{"compound": "reaction Co(CO)* → Co* + CO* on Co/Si-terminated CoSi(100) precovered with 13.7 Si per nm²", "system": "1.17 nm² cell", "method": "r2SCAN+rVV10//rev-vdW-DF2", "remark": "the same calculation in rev-vdW-DF2 missed its lab check on clean surfaces' barriers; the barrier may be too high, as the path starts above the reactants' lowest state; the saddle has no imaginary mode on a rigid slab; the slab's lower magnetic state isn't used", "ETS − EIS, with the adsorbed reactant as initial state [eV]": 1.77}
{"compound": "bare Ru(0001) slab", "system": "reaction Hf(NMe2)4 → C8H23HfN4* + H* (by C-H scission; Hf(NMe2)4 = tetrakis(dimethylamido)hafnium) at a full inhibitor layer of trichloro(propyl)silane (bound by Si(nPr)Cl3 → SiC3H7Cl* + 2 Cl*; 1.3 per nm²), less one molecule per cell,, 1.57 nm² cell", "method": "optB88-vdW//r2SCAN+rVV10", "remark": "not checked against measurements; the inhibitors move aside, over an unknown barrier", "ΔETS (vs. separated reactants) [eV]": -2.74, "activation barrier relative to the adsorbed state [eV]": 0.54, "increase in TS energy caused by the inhibitor, relative to the uninhibited surface, each at its best site [eV]": -0.01, "reaction energy to the adsorbed products, relative to the separated reactants [eV]": -3.56}
{"compound": "formation of Mo(OH)N* and H* from Mo(NH)(OH)* on the Mo/N-terminated β-Mo2N(001) slab", "method": "r2SCAN+rVV10//rev-vdW-DF2", "remark": "the same calculation in rev-vdW-DF2 missed its lab check", "ETS − EIS, with the adsorbed reactant as initial state [eV]": 1.29}
{"compound": "an isolated pair of neutral Si and Cu atoms", "system": "lowest electronic state found, relative to the separate atoms", "method": "scalar-relativistic MP2", "remark": "not checked against measurements", "V(r = 1.8 Å) [eV]": -1.362, "V(r = 2 Å) [eV]": -2.192}
{"compound": "gas-phase DEA pathway from SbCl3(NH3) to Cl plus a SbCl2(NH3)⁻ ion consisting of weakly bound subunits", "method": "CCSD(T)//ωB97X-D3(BJ)", "remark": "not checked against measurements; a ground state's spin is unsure", "thermodynamic energy threshold E_thr at 0 K [eV]": 1.57}
{"compound": "amorphous SiO2 with 4.1 OH per 100 Å² of surface", "system": "p-toluidine adsorbed, 1.45 nm² cell", "method": "optB88-vdW//r2SCAN+rVV10", "remark": "not checked against measurements; one patch of a glass that a learned potential made; the slab has a lower form", "non-dissociative adsorption energy (negative if bound) [eV]": -1.37}
{"compound": "amorphous form of Ga2O3", "system": "Ga atom (neighbours O at 1.87, 1.91, 1.96, 1.97 and 1.99 Å; nearest metal Ga at 2.87 Å; 6.83 Å from the defect) at an O vacancy holding two H (charge +1; as one H on metal and a hydroxyl; the missing O was bonded to 3 Ga; nearest metals Ga at 2.0 Å, Ga at 2.2 Å, Ga at 2.6 Å, Ga at 2.7 Å and Ga at 2.9 Å)", "method": "DFT (r2SCAN)", "remark": "a learned potential made the glass; this form is never the stable one in HSE06", "l = 0 component of the spin population in the atom's PAW augmentation sphere [electrons]": 0.004, "p-orbital spin population in the atom's PAW sphere [electrons]": 0.002, "spin-up minus spin-down d occupation in the atom's PAW sphere [electrons]": 0.001}
{"compound": "interstitial O in amorphous In-Ga-Zn oxide (In:Ga:Zn = 1:4:1)", "system": "at a site where it rests at charge 0 as a peroxide ion, with O bonded to Ga at 1.91 Å, Zn at 1.94 Å, and O bonded to Ga at 1.86 Å, In at 2.26 Å, Fermi level at the conduction band minimum, against ½O2", "method": "DFT (r2SCAN)", "remark": "a learned potential made the glass; not checked against measurements, and a related check on crystals missed; one site in one model", "energy required to form the defect in charge state -2 [eV]": -1.27}